Computed values

With PBE+D3(BJ), we obtain for Ga$_{6}$SeS$_{5}$ (space group Cm, #8) (+1% (100) biaxial strain) a total energy per atom referenced to zero strain of 0.773 meV per atom and a direction-averaged in-plane stress σ$_{ip}$ (positive for tension) of 0.677 GPa.